Simulation summary

- NaPaO3 in #129, (001) face: r²SCAN+rVV10 surface energy per unit area 0.5 J m-2
- LaCo2Al9 in #191, (20-21) face, treated as non-magnetic: r2SCAN meta-GGA surface energy per unit area 1.3 J m-2
- Zn8Be8Ge16PN31 in P1, (10-1) surface: r2SCAN meta-GGA surface energy per unit area 1.9 J m-2
- TeSe5 in #5, (201) face: r²SCAN+rVV10 surface energy per unit area 0.2 J m-2
- Tl2GeO3 in #194, (0001) face: r2SCAN meta-GGA surface energy per unit area 0.1 J m-2
- Sr16Ge3As2Te7 in P1, (010) surface: r²SCAN+rVV10 (remark: may be polar) surface energy per unit area 0.7 J m-2
- Li3Nb2VO6 in #63, (311) face: r2SCAN meta-GGA (remark: may be polar) surface energy per unit area 1.9 J m-2
- SrCa2CuZn2Si3 in Cmcm, (302) surface: DFT-LDA surface energy per unit area 1.1 J m-2